DFT results

Crystal & Space group & System & Theory & Remark & Result \\
\hline
HfO₂ in the monoclinic P21/c phase, Ta substituting on 6.25% of cation sites and N on 3.12% of anion sites & - & fully relaxed, single Hf₃₀Ta₂O₆₂N₂ SQS & r²SCAN+rVV10 & - & mass per unit volume 10.234 g cm⁻³; effective polar phonon frequency ω_eff 348 cm⁻¹ \\
monoclinic (P21/c) HfO₂ where La and Ge occupy 12.5% and 6.25% of the cation sites and compensating vacancies occupy 3.12% of the O sites & - & fully relaxed, single Hf₂₆La₄Ge₂O₆₂ SQS & r²SCAN+rVV10 & the monoclinic phase is strongly distorted & mass per unit volume 9.323 g cm⁻³; effective polar phonon frequency ω_eff 307 cm⁻¹ \\
solid Mo(C12H18)(CO)3 (C12H18 has SMILES Cc1c(C)c(C)c(C)c(C)c1C) & - & molecular crystal, space group Pbca, 8 formula units per primitive cell, hypothetical packing copied from the Cr analogue & rev-vdW-DF2 & - & volumetric mass density 1.618 g cm⁻³; shortest lattice parameter 13.563 Å; second-largest lattice constant 13.643 Å; longest lattice parameter 15.187 Å \\
YSi (amorphous) & - & amorphized by a melt-quench cycle & DFT (PBEsol) & a learned potential made the glass & gravimetric density 4.35 g cm⁻³; volume change from the Cmcm crystal with as many atoms (uncertain by 0.5 points or more) 6.0 % \\
polar Pca2₁ phase of Hf₀.₅Zr₀.₅O₂ with 12.5 cat.% Y and compensating vacancies on 3.12% of O sites & - & (111)-oriented film at +2% biaxial strain, single Hf₁₄Zr₁₄Y₄O₆₂ special quasirandom structure & r²SCAN+rVV10 & the polar phase is strongly distorted & mass per unit volume 7.642 g cm⁻³; effective polar phonon frequency ω_eff 246 cm⁻¹ \\
nickel disilicide (NiSi₂) & Fm-3m & B randomly substituted for Si, 2.9 defects per 100 lattice sites, i.e. 4% of the Si sublattice & DFT (PBEsol) & - & mass per unit volume 4.90 g cm⁻³; ΔV/V0 vs. the defect-free crystal with equal site count (uncertainty ≥ 0.5 percentage points) -1.8 % \\
wurtzite GaN with Zn on 16.7% of the cation sites and Nb on 8.33% of the cation sites & - & stress-free, one quasi-random Ga36Zn8Nb4N48 cell & r²SCAN+rVV10 & - & mass per unit volume 6.060 g cm⁻³; effective polar phonon frequency normal to the c axis 522 cm⁻¹; effective polar phonon frequency along the c axis 497 cm⁻¹ \\
wurtzite-type GaN with dysprosium substituted on 25% of the cation sites & - & fully relaxed, single Ga₃₆Dy₁₂N₄₈ SQS & r²SCAN+rVV10 & - & mass per unit volume 6.966 g cm⁻³; effective polar phonon frequency normal to the c axis 500 cm⁻¹; effective polar phonon frequency along the c axis 436 cm⁻¹ \\